First-principles data

tetragonal GdRuSi (P4/nmm) | r2SCAN meta-GGA | states at the Fermi level: 0.48 per eV per atom
Ba4SrIn5 (P4/mmm) | r2SCAN meta-GGA | states at the Fermi level: 0.11 per eV per atom
cubic Bi3Pt3O11 (Pn-3) | r2SCAN meta-GGA | nearest neighbours (Pt–O): 1.99 Å | nearest neighbours (Bi–O): 2.25 Å
orthorhombic PaIrS4 (Cccm) | r2SCAN meta-GGA | mean Bader charge (Pa): 2.32 e | mean Bader charge (Ir): 0.54 e | mean Bader charge (S): -0.71 e
monoclinic Mg4NF5 (C2/m) | HSE06 hybrid DFT | computed band gap: 3.6 eV
orthorhombic La2RhPtSi4 (Amm2) | r2SCAN meta-GGA | resistivity times mean free path along worst axis: 24.1 ×10⁻¹⁶ Ω m² | spin polarisation of current: 27 %
hexagonal RbMo3S3 (P6_3/m) | r2SCAN meta-GGA | unscreened plasma energy of free electrons: 1.80 eV | least unscreened plasma energy over polarisations: 0.02 eV | lowest plasmon: 0.85 eV | interband onset: 2.11 eV | width of clear window above plasmon: 1.26 eV | sunlight absorbed by an opaque piece: 66 %
rhombohedral Ba4Mn3HfO12 (R-3m) | r2SCAN+U | bulk modulus: 135 GPa
monoclinic Cs3Ca2CuCl9 (C2/m) | r2SCAN+rVV10 | electron mass (at 6° from a): 5.8 m_e | electron mass (along b): 6.5 m_e | electron mass (at 6° from the normal to the ab plane): 22 m_e
triclinic NaLa(SO4)2 (sodium lanthanum sulfate) (P-1) | r2SCAN shifted to the HSE06 gap | onset of direct absorption at 1 per μm: 7.56 eV | computed onset above band gap: 0.05 eV | onset of direct absorption at 10 per μm: 7.86 eV | direct absorption at 589 nm: 0.00 per μm | efficiency of an ideal solar cell 0.5 μm thick by direct absorption: 0.0 %
monoclinic K2SrPuO4 (P2/m) | r2SCAN shifted to the HSE06 gap | onset of direct absorption at 1 per μm: 3.49 eV | computed onset above band gap: 0.13 eV | onset of direct absorption at 10 per μm: 5.25 eV | direct absorption at 589 nm: 0.00 per μm | efficiency of an ideal solar cell 0.5 μm thick by direct absorption: 1.1 %
tetragonal CsRbPbCl4 (I4mm) | r2SCAN+rVV10 shifted to the HSE06 gap | refractive index at 589 nm (across c): 1.86 | refractive index at 589 nm (along c): 1.79